DFT results

Compound & Case & Functional & Remark & ¹⁷O C_Q [MHz] & ηQ \\
\hline
amorphous gallium zinc oxide with an atomic Ga:Zn ratio of 1:5 & O atom (bonded to 1 Ga and 2 Zn; 1.68 Å from the defect) at interstitial H (charge +1; as a hydroxyl; nearest metals Zn at 2.3 Å, Zn at 2.3 Å, Zn at 2.4 Å, Zn at 2.6 Å and Zn at 2.9 Å) & r²SCAN & such values missed their lab check; a learned potential made the glass & 3.84 & 0.37 \\